Calculated properties

According to HSE06 hybrid DFT, the magnesium tungsten oxide Mg3WO6 (space group R-3) has a theoretical widest DOS gap near the Fermi level EF of 4.814 eV and a theoretical ε(lowest unoccupied) − ε(highest occupied) of 4.814 eV.

At the DFT (PBEsol) level, the Zr-Ir-Ni compound ZrIr2Ni (space group P4/mmm) shows a bulk elastic modulus of 259 GPa.